compound, space group, case, method, remark, result
LiCa2AgCl6, R3, at p = 1.5 GPa, PBEsol, doubtful, direction-averaged hole mass m_h (harmonic mean) 3.388 m₀
Sr2LuSbO6, C2/m, -, TASK, doubtful, direction-averaged hole mass m_h (harmonic mean) 1.421 m₀
NaIn2Br3, C2/m, C2 order with 50% unlike pairs, PBEsol, doubtful: it relaxed to a cell whose proportions differ from the given one's by over 8%, direction-averaged hole mass m_h (harmonic mean) 0.545 m₀; Voigt–Reuss–Hill shear modulus 7.04 GPa; E_VRH 18.85 GPa; maximum phonon frequency at Γ (simulation cell) 140.9 cm-1; ΔE relative to the Immm configuration 0.640 meV/atom; Poisson's ratio (Voigt–Reuss–Hill average) 0.339
Mg2SnTe4, I-42m, -, r2SCAN, -, direction-averaged hole mass m_h (harmonic mean) 0.481 m₀; Voigt–Reuss–Hill shear modulus 10.59 GPa; E_VRH 27.33 GPa; C11 30.20 GPa; C12 12.53 GPa
LaTaN2O, P4mm, -, WC, doubtful, direction-averaged hole mass m_h (harmonic mean) 0.874 m₀
Mn2GeBr6, C2/m, -, MVS, -, direction-averaged hole mass m_h (harmonic mean) 1.151 m₀; maximum site-projected spin moment 4.534 μB
ordered Sr2Ta0.5Nb0.5NO3, Amm2, -, TASK, doubtful, direction-averaged hole mass m_h (harmonic mean) 0.554 m₀
Cd3HgSSe3, Pm, -, r2SCAN, -, direction-averaged hole mass m_h (harmonic mean) 0.205 m₀; median energy of optical excitations 4.746 eV
C16H30Si2, P-1, at 1 GPa, rVV10, doubtful: two programs disagree under rVV10, direction-averaged hole mass m_h (harmonic mean) 2.750 m₀
ScBr2I, C2/m, -2.4% (001) biaxial strain, r2SCAN, doubtful, direction-averaged hole mass m_h (harmonic mean) 0.809 m₀
ZrSn5N8, R-3m, -, AK13, doubtful, direction-averaged hole mass m_h (harmonic mean) 1.497 m₀
CS2, Pbcn, -, LDA, -, direction-averaged hole mass m_h (harmonic mean) 1.489 m₀